HSE06 with spin–orbit coupling run on AlAs1−xPx (x = 0.75)/GaP interface, strained to GaP (001) finished: conduction band offset ΔE_c (positive if lower in the first layer) = 0.612 eV, valence band offset ΔE_v (positive if lower in the second layer) = -0.369 eV, calculated bandgap of the first layer = 1.98 eV, calculated bandgap of the second layer = 2.22 eV
r2SCAN run on Sc2(SeO3)3 (#176) finished: net magnetic moment μ = 0.00 μ_B/atom
r2SCAN+rVV10 with HSE06 band edges run on monolayer SnSe2 stacked on monolayer BiBrTe (remark: this method failed a lab check: barrier for holes) finished: valence band offset ΔE_v (positive if lower in the top layer) = 0.538 eV
r2SCAN+rVV10 run on Ca2AsI(10-14) covered by Ac(100) finished: d_min (film–substrate) = 3.15 angstrom, dipole potential step across the interface = 0.205 eV
r2SCAN+rVV10 run on NiSi3P4(101) covered by ScAl3N4(010) [wurtzite (11-20)] finished: W_sep = 1.54 J/m2, d_min (film–substrate) = 1.77 angstrom, dipole potential step across the interface = -2.12 eV
r2SCAN+rVV10 run on FeBO3(10-11) covered by Ta(110) (remark: this method failed a lab check: work of separation) finished: W_sep = 2.88 J/m2
r2SCAN+rVV10 run on Fm-3m PbTe(110) on I-42d CuGaS2(110) finished: W_sep = 0.367 J/m2, d_min (film–substrate) = 2.63 angstrom, dipole potential step across the interface = -0.754 eV
r2SCAN+rVV10 run on Bi2Se3O10(110) covered by Al(111) finished: d_min (film–substrate) = 1.78 angstrom, dipole potential step across the interface = -0.502 eV
r2SCAN+rVV10 with HSE06 band edges run on Si(100)/In2S3(001) interface finished: valence band offset ΔE_v (positive if lower in the substrate) = 1.58 eV, conduction band offset ΔE_c (positive if lower in the substrate) = 0.766 eV
r2SCAN+rVV10 run on PtS2(0001) covered by RbErO2(0001) finished: W_sep = 0.417 J/m2, d_min (film–substrate) = 3.56 angstrom, dipole potential step across the interface = -3.52 eV
r2SCAN+rVV10 run on Fm-3m Pt(100) on Cmc21 Rb2Se3(010) finished: d_min (film–substrate) = 2.39 angstrom, dipole potential step across the interface = 3.47 eV
r2SCAN+rVV10 run on hexagonal MoS2(0001) covered by NbTe4(100), fit 2 finished: d_min (film–substrate) = 3.40 angstrom, dipole potential step across the interface = -0.150 eV
HSE06 with spin–orbit coupling run on Zn0.125Cd0.875Te/MgS0.3125Te0.6875 on Zn0.25Cd0.75Te(001) finished: conduction band offset ΔE_c (positive if lower in the first layer) = 0.691 eV, valence band offset ΔE_v (positive if lower in the second layer) = 0.644 eV, calculated bandgap of the first layer = 1.30 eV, calculated bandgap of the second layer = 2.64 eV
r2SCAN+rVV10 with HSE06 band edges run on Au(111) contact to GaSe(0001) [P63/mmc] (remark: this method failed a lab check: a barrier's change between two metals on one substrate) finished: n-type Schottky barrier height = 0.777 eV, p-type Schottky barrier height = 1.02 eV; vs experiment: Au on GaSe: Schottky barrier for holes = 0.52 eV (single crystal, internal photoemission)
r2SCAN+rVV10 with HSE06 band edges run on RbErS2(10-14)/trigonal SiO2(10-10) interface (remark: 4f levels left out) finished: valence band offset ΔE_v (positive if lower in the substrate) = 4.49 eV, conduction band offset ΔE_c (positive if lower in the substrate) = -0.211 eV
r2SCAN with HSE06 band edges run on SiGe(001) contacted by La5Si3 finished: n-type Schottky barrier height = 0.409 eV, p-type Schottky barrier height = 0.625 eV
r2SCAN+rVV10 run on trigonal La2O3(0001) covered by ScPt(111) (remark: this method failed a lab check: work of separation) finished: W_sep = 1.69 J/m2
HSE06 with spin–orbit coupling run on Zn0.1875Cd0.125Mg0.6875S/MgS0.3125Se0.4375Te0.25 interface, strained to Zn0.3125Mg0.6875Se (001) finished: conduction band offset ΔE_c (positive if lower in the first layer) = 0.227 eV, valence band offset ΔE_v (positive if lower in the second layer) = -0.923 eV, calculated bandgap of the first layer = 3.57 eV, calculated bandgap of the second layer = 2.88 eV
r2SCAN+rVV10 run on PbSe(100) covered by ZnP2(001) finished: W_sep = 0.543 J/m2, d_min (film–substrate) = 2.43 angstrom, dipole potential step across the interface = 0.543 eV
r2SCAN+rVV10 run on AgInTe2(001) covered by Zr9S2(001) finished: d_min (film–substrate) = 2.73 angstrom, dipole potential step across the interface = -1.98 eV
r2SCAN+rVV10 run on BaO2(001) covered by Hf(0001) (remark: this method failed a lab check: work of separation) finished: W_sep = 7.23 J/m2
r2SCAN+rVV10 run on BL LuPS4 finished: normal stiffness per unit area = 38.4 GPa/nm, shear-mode force constant per unit area = 14.0 GPa/nm, interlayer gap measured between outermost atom centers = 1.72 angstrom
r2SCAN+DMFT at 600 K with a fixed double counting run on MnCoGa (I4mm), double counting: fixed, kelvin: 600 finished: DMFT magnetic-ion character of the band-edge states (lesser of the two edge values, 0 if there is no gap or a broad band defines it) = 0.00 %
r2SCAN+rVV10 with HSE06 band edges run on hexagonal Si3N4(0001)/RbLaS2(0001) interface, fit 2 finished: valence band offset ΔE_v (positive if lower in the substrate) = -2.07 eV, conduction band offset ΔE_c (positive if lower in the substrate) = 0.293 eV
r2SCAN+rVV10 run on Os(0001)/Ca-ended CaZrO3(010) interface (remark: this method failed a lab check: a work of adhesion's change between two substrates) finished: W_sep = 1.35 J/m2, interfacial work of adhesion (bounded above by 2γ of the metal) = 1.35 J/m2, contact angle θ = 129 degrees
r2SCAN run on zirconium copper silicide (ZrCuSi2) (#129), (102) facet finished: surface energy = 1.72 J/m2
r2SCAN+rVV10 run on SrAgP(10-10) covered by CuAl(001) finished: d_min (film–substrate) = 2.26 angstrom, dipole potential step across the interface = 0.731 eV
HSE06 run on Bi2SeS2 (#62) finished: calculated smallest direct gap = 1.92 eV
r2SCAN+rVV10 with HSE06 band edges run on Au(001)/ZnF2(110) interface finished: n-type Schottky barrier height = 1.36 eV
r2SCAN+rVV10 run on Y2Ti2O7(110) covered by BeS(110) finished: W_sep = 1.03 J/m2, d_min (film–substrate) = 1.57 angstrom, dipole potential step across the interface = 1.55 eV
r2SCAN+rVV10 run on R-3m Sb2Te2Se(0001) on P42/mnm SnO2(101) finished: W_sep = 0.429 J/m2, d_min (film–substrate) = 2.85 angstrom, dipole potential step across the interface = -0.980 eV
r2SCAN+rVV10 run on Os(0001)/Zr-ended CaZrO3(010) interface finished: interface spacing = 2.15 angstrom